Simulation summary

r²SCAN run on tetragonal W2Ca3N6(1 0 1) surface [I4/mmm], 11.4 Å thick layer finished: E_vac − E_CBM = 3.25 eV
PBEsol run on SnGeSi4 [I-4m2], (100) surface, 8.0 Å film, hydrogen-capped finished: E_vac − E_CBM = 3.63 eV
r2SCAN+D3(BJ)-ATM run on TlSe-type In0.5Ga0.5Se(1 0 0) surface, 4.0 Å thick layer finished: E_vac − E_CBM = 5.24 eV
HSE06 run on CuGeO3, sheet finished: E_vac − E_CBM = 4.61 eV